First-principles data

formula & symmetry & method & Drude plasma energy ħΩ_p [eV] & √⟨v_F²⟩ [×10⁵ m/s] & interconnect figure of merit ρλ [×10⁻¹⁶ Ω m²] & minimum plasma frequency [eV] & maximum plasma frequency [eV] & figure of merit ρλ along the optimal transport axis [×10⁻¹⁶ Ω m²] \\
\hline
LaPdP & I41md & r²SCAN & 1.59 & 2.27 & 51.4 & 1.16 & 1.76 & 40.2 \\
La5RhTe4 & I4/mmm & r²SCAN+rVV10 & 2.81 & 4.18 & 28.7 & 1.19 & 3.33 & 21.5 \\
La2Cu3Ga & Fmmm & r²SCAN & 3.16 & 3.04 & 17.1 & 2.36 & 3.53 & 14.2 \\
C20H28AuS6 & P-1 & r²SCAN+rVV10 & 0.72 & 1.81 & 177 & 0.01 & 1.20 & 64.6 \\